Computed values

Compound & Symmetry & Case & Theory & Remark & Result & measured \\
\hline
AlGa$_3$P$_4$ & #160 & +6.75% shear strain between [1-100] and [11-20] & r²SCAN & - & calculated energy gap 1.26 eV & - \\
As$_2$O$_6$Sr & #162 & at 2 GPa & GW (G0W0@PBE) & - & calculated smallest direct gap 6.640 eV & - \\
Al$_3$InO$_6$ & #146 & - & PBEsol & - & calculated smallest direct gap 3.720 eV & - \\
Co$_4$Fe$_5$Pd & #83 & - & EAM (force field) & - & volume 11.7 Å^3/atom & - \\
CoOPdSe & #160 & - & SevenNet-l3i5 (machine-learned potential) & - & volume 15.4 Å^3/atom & - \\
Mo$_3$S$_2$Se$_6$W & #8 & -3% biaxial strain in the (100) plane & r2SCAN+D3(BJ) & - & volume 19.0 Å^3/atom & - \\
Ge2ZrHfO6 & P4/mmm & - & PBE & doubtful & harmonic mean of the directional hole effective masses 1.666 mₑ & - \\
KLaO$_6$Ti$_2$ & #38 & - & LDA & - & calculated smallest direct gap 2.018 eV & - \\
AlN$_2$Sc & #8 & on the lattice of ScGaN2 & RPBE & - & effective mass of electrons 0.36 mₑ & - \\
TaNbN2 & P-6m2 & - & PBEsol & - & a-axis length 2.951 Å; c lattice constant 5.527 Å; ρ 12.03 g cm⁻³; mean NN distance 2.193 Å; minimum distance from Ta to its nearest neighbors 2.192 Å; longest Ta bond length in the first coordination shell 2.192 Å & - \\
Ni4GeSi3 & Pm & +0.8% biaxial strain in the (001) plane & PBE & - & longest Si bond length in the first coordination shell 2.768 Å; out-of-plane strain normal to (001) -0.849 % & - \\
GaNbS$_4$ & - & isolated sheet & PBE & - & calculated energy gap 0.00 eV & - \\
NbO$_4$V & #65 & +1.6% biaxial strain in the (001) plane, other dimensions held & PBEsol & - & mean NN distance 1.995 Å; minimum distance from Nb to its nearest neighbors 2.012 Å; longest Nb bond length in the first coordination shell 2.022 Å & - \\
ZrWTe8 & P422 & - & WC & - & N(E) within ~0.2 eV of E$_F$ 0.290 states/eV per atom & - \\
FMnNa$_2$O$_2$ & #12 & - & PBE+U & - & largest local magnetic moment (spin contribution) 3.860 μB & - \\
S$_8$SnTi$_2$W & #12 & +2% uniaxial strain along [001], other dimensions held & GFN1-xTB (tight binding) & - & N(E) within ~0.4 eV of E$_F$ 0.577 states/eV per atom; E$_{strain}$ 1.610 meV atom⁻¹; uniaxial normal stress (compression negative) 1.600 GPa & - \\
Na2Mn2CS & P4mm & - & PBE & - & N(E) within ~0.2 eV of E$_F$ 0.620 states/eV per atom; spin polarization near the Fermi level -21.61 %; largest local magnetic moment (spin contribution) 1.105 μB & - \\
SiGe & P-6m2 & - & HSE06@PBE & - & calculated energy gap 0.89 eV & Si0.5Ge0.5 (alloy, amorphous): optical gap 1.43 eV (film, hydrogenated a-Si,Ge:H, about 50 at.% Ge, magnetron sputtered, Tauc plot) \\
GeSi$_5$ & #156 & +2% uniaxial strain along [0001] & HSE06@PBE & - & calculated smallest direct gap 1.938 eV & - \\
C$_3$Hf$_2$Nb$_4$ & #12 & - & r²SCAN & - & N(E) within ~0.2 eV of E$_F$ 0.570 states/eV per atom & - \\
Ge$_2$N$_2$O & #36 & - & PBEsol & - & ΔE$_f$ -0.60 eV atom⁻¹ & - \\
AgLaPb$_5$ & #123 & +1.5% biaxial strain in the (001) plane, other dimensions held & PBEsol & doubtful & E$_{strain}$ 4.154 meV atom⁻¹ & - \\
Fe2GaSb & P21 & -2.4% biaxial strain in the (001) plane, other dimensions held & PBE & doubtful & E$_{strain}$ 15.52 meV atom⁻¹ & - \\
Mn$_2$O$_{14}$Pr$_3$Sb$_3$ & #166 & - & PBE+U & - & a-axis length 7.611 Å; c lattice constant 17.84 Å & - \\
CoTi & #164 & - & r²SCAN & - & net spin moment 0.79 μB/atom & - \\
rutile-type F$_2$Ni & - & - & CHGNet 0.3.0 (machine-learned potential) & - & lowest zone-centre optic mode frequency (negative when imaginary) 65.00 cm^-1 & - \\
hexagonal CW & #187 & on the lattice of WN & LAK & - & N(E) within ~0.2 eV of E$_F$ 0.096 states/eV per atom & - \\
B2NAs & P-6m2 & - & r2SCAN+rVV10 & - & ΔE$_f$ 0.62 eV atom⁻¹ & - \\
RuTiV2O8 & Cm & on the lattice of HfTiV2O8 & PBEsol & - & net spin moment 0.03 μB/atom & - \\
L12 TiCo3 & Pm-3m & - & PBEsol & - & lowest zone-centre optic mode frequency (negative when imaginary) 188.5 cm^-1 & - \\
LiAsF6 & R-3 & +1.6% biaxial strain in the (0001) plane & PBEsol & - & calculated smallest direct gap 4.980 eV & - \\
C$_2$MoSi & #115 & +3% biaxial strain in the (001) plane & PBE & - & volume 12.2 Å^3/atom & - \\